Ga₂AlSc₃N₆ (space group C2/m) | PBEsol (remark: doubtful: it includes the strain energy of another functional's geometry) | mixing energy relative to ScGaN₂ and ScAlN₂ in the R3̄m structure: 4.237 meV/atom
GaAl₂Sc₃N₆ (space group C2/m) | r2SCAN0 (remark: doubtful: it includes the strain energy of another functional's geometry) | mixing energy relative to ScGaN₂ and ScAlN₂ in the R3̄m structure: 3.663 meV/atom